| Crystal | Symmetry | Case | Theory | Remark | Result |
|---|---|---|---|---|---|
| CdB4Sn | Pmmm | - | r²SCAN | - | computed bandgap energy 0.00 eV |
| CaAl2ZrO6 | Imm2, no. 44 | - | SevenNet-0 (machine-learned potential) | - | atomic volume 10.2 Å^3/atom |
| TaSbO5 | Cmcm | - | GGA-PBEsol | - | computed lowest direct bandgap 2.450 eV |
| Cu2GaBSe4 | I-4, no. 82 | - | revPBE+D3(BJ) | - | computed lowest direct bandgap 0.957 eV |
| Cs2IBr | R-3m, no. 166 | - | PET-MAD-S 1.6+D3(BJ) (machine-learned potential) | - | atomic volume 51.9 Å^3/atom |
| Pb2CGe | P-4m2, no. 115 | - | GGA-PBEsol | - | ΔH_f 1.03 eV per atom |
| Fe4Co3Ni | Pmm2 | -1% biaxial strain in the (010) plane | SevenNet-l3i5 (machine-learned potential) | - | elastic strain energy 2.433 meV atom⁻¹; mean in-plane normal stress in the tension-positive convention -3.493 GPa |
| ZrTi3S8 | C222, no. 21 | ε_biax = -1% in the (001) plane | LDA | - | computed bandgap energy 0.00 eV |
| NiAuSn8 | C222, no. 21 | - | GGA-PBE | - | mean density of states in a window of roughly ±0.2 eV centred on E_F 0.388 states/eV per atom |
| V3SiO8 | I222, no. 23 | - | PBE+U | - | cell parameter a 4.598 angstrom; b-axis length 4.794 angstrom; c lattice constant 10.29 angstrom |
| GeSe | - | sheet, +4.8% uniaxial strain along a shortest lattice vector, other dimensions held | GGA-PBEsol | - | mean distance to the closest neighbouring atom 2.491 angstrom; distance between the outermost atomic planes 2.613 angstrom; d_min(Ge–first shell) 2.491 angstrom; longest Ge bond length in the first coordination shell 2.717 angstrom |
| HgB2CGe | Pmn21 | - | GGA-PBEsol | - | ΔH_f 0.53 eV per atom |
| TiSi3Ge4 | P-43m, no. 215 | - | GFN1-xTB (tight binding) | - | lowest ω_opt(Γ) (< 0 if imaginary) 66.25 cm-1 |
| NbTi3O8 | P63mc, no. 186 | - | GGA-PBE | - | computed bandgap energy 0.00 eV |
| beta-germanium nitride | P63/m, no. 176 | under biaxial strain of +2.4% in the (0001) plane, other dimensions fixed | PET-OMat-S (machine-learned potential) | - | elastic strain energy 18.30 meV atom⁻¹; mean in-plane normal stress in the tension-positive convention 9.147 GPa |
| CoAuSi2As2 | R3m, no. 160 | - | AM05 | - | computed bandgap energy 0.00 eV |
| LuRbTe2 | I4/mcm, no. 140 | - | GGA-PBEsol | - | atomic volume 36.9 Å^3/atom |
| In2GaAlS6 | P-6m2, no. 187 | - | GGA-PBE | - | electron band mass 0.10 m0 |
| In3AsSb2 | Imm2, no. 44 | - | GGA-PBE | - | theoretical density 5.379 g/cm³; mean distance to the closest neighbouring atom 2.749 angstrom; cell parameter a 4.593 angstrom; b-axis length 13.77 angstrom; c lattice constant 6.474 angstrom; average In-site bond length (4 nearest neighbors) 2.811 angstrom |
| Ag2HgSi | F-43m | - | PET-MAD-S 1.6 (machine-learned potential) | - | lowest ω_opt(Γ) (< 0 if imaginary) -95.09 cm-1 |
| Ta2NbN3 | Imm2 | -1.2% biaxial strain in the (001) plane | r²SCAN | - | mean density of states in a window of roughly ±0.4 eV centred on E_F 0.103 states/eV per atom; elastic strain energy 7.000 meV atom⁻¹; mean in-plane normal stress in the tension-positive convention -8.054 GPa |
| SnSb | P6/mmm | at 3 GPa | PET-OMat-S (machine-learned potential) | - | lowest ω_opt(Γ) (< 0 if imaginary) 34.80 cm-1 |
| RuSi2 | Fm-3m, no. 225 | - | GGA-PBEsol | - | atomic volume 14.9 Å^3/atom |
| NaCuVN2 | P-4m2, no. 115 | - | LDA | doubtful: it includes the strain energy of another functional's geometry | ΔH_f -0.52 eV per atom |